Computed values

HSE06 on r²SCAN geometries gives an O atom (bonded to 2 Ga and 1 Zn at 1.80 to 2.03 Å) in reduced-density amorphous InGaZnO₄ (ρ = 4.75 g cm⁻³) (defect-free, quenched sample 6) (remark: such values missed their lab check; a learned potential made the glass; the sign means little, as η is near 1) a quadrupole coupling C_Q of ¹⁷O of 3.97 MHz.
r²SCAN-D4//ωB97X-D3(BJ) predicts that the gas-phase DEA pathway from AsH(SiH₃) to the fragment anion SiH₃⁻ and its neutral counterpart AsH (remark: not checked against measurements) has a thermochemical threshold energy at 0 K of 1.26 eV.
transition-state theory on r²SCAN+rVV10 gives dimethylbis(methylcyclopentadienyl)hafnium adsorbed on a full inhibitor layer of butanethiol (bound by BuSH + OH* → C4H9S* + H2O; 3.3 per nm²), less one molecule per cell, on amorphous HfO₂ with 6.7 OH/nm² (1.19 nm² cell) (remark: not checked against measurements; one patch of a glass that a learned potential made; with estimated vibrations) a Arrhenius activation energy of molecular desorption (250 °C) of 0.76 eV, a log10 of the prefactor of molecular desorption in s⁻¹ (250 °C) of 18.4, a log10 of the rate constant of molecular desorption in s⁻¹ (150 °C) of 9.3, a log10 of the rate constant of molecular desorption in s⁻¹ (250 °C) of 11.0 and a log10 of the rate constant of molecular desorption in s⁻¹ (350 °C) of 12.2.
r²SCAN + spin-orbit coupling + Boltzmann transport with a constant mean free path gives LaNi2Sn2 [I4/mmm] (r2SCAN structure) (remark: the same calculation in r2SCAN missed its lab check) an ordinary weak-field Hall coefficient at 295 K (negative if electron-like) (field along a) of 2.42 ×10⁻¹⁰ m³/C, an ordinary weak-field Hall coefficient at 295 K (negative if electron-like) (field along c) of -0.093 ×10⁻¹⁰ m³/C and an ordinary weak-field Hall coefficient at 295 K (negative if electron-like) (averaged over directions) of 1.58 ×10⁻¹⁰ m³/C.
r²SCAN+rVV10 gives SnCl₄ adsorbed on the clean TiN(100) surface (coverage 0.86 per nm², intact) (remark: this method missed its lab check) an adsorption energy (negative if bound) of -5.28 eV.
optB88-vdW//rev-vdW-DF2 predicts that the elementary step C₂H₂* + * → CHC* + H* on Rh(111) (remark: the same calculation in rev-vdW-DF2 missed its lab check) has an activation barrier from the adsorbed reactant of 1.09 eV and an energy of the transition state relative to the gas-phase reactant of -1.62 eV.
DFT-r2SCAN gives an O atom (bonded to 2 In, 1 Ga and 1 Zn; 2.85 Å from the defect) at an O vacancy holding one H (charge -1; as H on metal; the missing O was bonded to 1 In and 3 Zn; nearest metals Zn at 1.6 Å, Zn at 1.8 Å, In at 2.0 Å, Zn at 2.2 Å and Zn at 3.1 Å) in amorphous In-Ga-Zn oxide (In:Ga:Zn = 5:1:6) (remark: not checked against measurements; a learned potential made the glass; it may ionize in a larger cell; metals trap two of the electrons, and in HSE06 such forms are almost never as stable as charge +1; without the cell's charged background, about 0.2 eV higher per unit of positive charge; with the core hole its sign may differ) an initial-state O 1s binding-energy shift (relative to its element's mean in the defect-free film) of 0.09 eV and an initial-state O 1s binding-energy shift (relative to the same atom without the defect) of -0.10 eV.
ωB97M-V//ωB97X-D3(BJ) gives the gas-phase dissociation SbH2Cl → SbHCl + H (remark: not checked against measurements) a bond dissociation energy at 0 K of 2.67 eV.